* NaLi4NBr2 (R-3m): HSE elastic constant C13 16.33 GPa, elastic constant C33 65.10 GPa, elastic constant C44 22.63 GPa, Poisson's ratio (Hill average) 0.244, longitudinal speed of sound in a polycrystal 4.675 km/s, transverse speed of sound in a polycrystal 2.720 km/s
* LaGaAl (No. 187): DFT-LDA elastic constant C13 42.24 GPa, elastic constant C33 97.85 GPa, elastic constant C44 61.56 GPa, Poisson's ratio (Hill average) 0.198, longitudinal speed of sound in a polycrystal 5.121 km/s, transverse speed of sound in a polycrystal 3.144 km/s
* Fe2Co3Ge (P-3m1): HSE elastic constant C13 101.0 GPa, elastic constant C33 366.5 GPa, elastic constant C44 96.04 GPa, largest spin moment on one atom 3.315 μB, Poisson's ratio (Hill average) 0.261, longitudinal speed of sound in a polycrystal 6.270 km/s
* Zr2WIn (No. 123): r²SCAN elastic constant C13 100.1 GPa, elastic constant C33 151.3 GPa, elastic constant C44 56.57 GPa, Poisson's ratio (Hill average) 0.319, longitudinal speed of sound in a polycrystal 4.529 km/s, transverse speed of sound in a polycrystal 2.335 km/s
* TiNbRu2 (No. 123): HSE elastic constant C13 175.3 GPa, elastic constant C33 418.2 GPa, elastic constant C44 102.0 GPa, Poisson's ratio (Hill average) 0.313, longitudinal speed of sound in a polycrystal 6.466 km/s, transverse speed of sound in a polycrystal 3.372 km/s
* TaZn2Si (P4/mmm): HSE elastic constant C13 119.2 GPa, elastic constant C33 160.8 GPa, elastic constant C44 75.47 GPa, Poisson's ratio (Hill average) 0.312, longitudinal speed of sound in a polycrystal 4.826 km/s, transverse speed of sound in a polycrystal 2.521 km/s
* CoPt8 (No. 139): GGA-PBEsol elastic constant C13 234.0 GPa, elastic constant C33 369.9 GPa, elastic constant C44 119.7 GPa, largest spin moment on one atom 2.112 μB, Poisson's ratio (Hill average) 0.346, longitudinal speed of sound in a polycrystal 4.462 km/s
* Ti2ZnSi (No. 123): GGA-PBEsol elastic constant C13 88.32 GPa, elastic constant C33 217.9 GPa, elastic constant C44 101.6 GPa, Drude plasma energy (mean over directions) 4.529 eV, Drude plasma energy (in the basal plane) 5.149 eV, resistivity times mean free path, ρλ (mean over directions) 10.48 10⁻¹⁶ Ω m²